Within r2SCAN+rVV10, a trivalent silicon defect (neighbors: 2 Ge + 1 Si) near the interface of Si-lattice-matched strained Si<sub>0.75</sub>Ge<sub>0.25</sub>(001) with a HfO<sub>2</sub>-on-SiO<sub>2</sub> dielectric (0.6 Å into the Si0.75Ge0.25 from interface 4, the lower (001) face of Si0.75Ge0.25 against SiO2, total charge 0, reaction: Si• + H2 → Si-H + H) (remark: one path at one site in one model; an end point may not be fully relaxed; the same calculation in HSE06 missed its lab check) is found to have a reaction energy at infinite separation of reactants and products of 1.29 eV.